DFT results

Cu$_{2}$CoO$_{2}$(BO$_{3}$) ludwigite by r2SCAN+U => net magnetization 0.00 μB/atom
double perovskite La$_{2}$MgSnO$_{6}$ by HSE => net magnetization 0.00 μB/atom